{"formula": "beta-Nb2N", "sg": "P-31m, #162", "xc": "r2SCAN, for the best-conducting or the mean polarisation", "remark": "above a zero of ε1 at 0.79 eV that is too damped to count", "first plasmon energy E_p (best-conducting or mean polarisation) [eV]": 14.42}
{"formula": "BaFeF4", "sg": "Cmc21", "case": "temperature: 300, grain: 20, mass of: Ba, mass: 65.4", "xc": "Boltzmann equation in r2SCAN+U, with Ba's mass set to 65.4", "mean relative phonon linewidth at 300 K (BTE, r2SCAN+U, one element's mass changed) [%]": 9.73}